{"compound": "Ba3Hf3AsP5", "space_group": "#8", "method": "LDA", "mean density of states in a window of roughly ±0.4 eV centred on EF [states/eV per atom]": 0.224}
{"compound": "Mg2BN2Br(010) slab", "space_group": "#15", "system": "9.9 Å thick", "method": "HSE06", "mean nearest-neighbour (NN) spacing [Å]": 1.760, "film thickness (nucleus to nucleus) [Å]": 8.657, "smallest interatomic separation [Å]": 1.329}
{"compound": "CdZn5Se4Te2", "space_group": "#157", "method": "r2SCAN", "calculated bandgap [eV]": 1.48}
{"compound": "Sn2O3", "space_group": "#148", "system": "ultrathin sheet, 2 layers thick", "method": "rVV10", "VBM depth below vacuum [eV]": 5.54}
{"compound": "Hf3Ta4NbC8", "space_group": "#10", "system": "Bi incorporated on the Ta sublattice (site 1 of 3), 1-in-8 replacement", "method": "PBEsol", "mean density of states in a window of roughly ±0.4 eV centred on EF [states/eV per atom]": 0.254}
{"compound": "Ti3NiAl6", "space_group": "#38", "method": "PBEsol", "volume [A^3/atom]": 15.1}
{"compound": "Sc4PdGa3", "space_group": "#25", "system": "neutral interstitial C, 32 atoms per supercell, pure elements as reference", "method": "r²SCAN+SOC", "E_form [eV]": -0.18}
{"compound": "LiTl2TiCl6", "space_group": "#148", "method": "PBEsol", "magnetic moment per atom [Bohr magnetons per atom]": 0.10}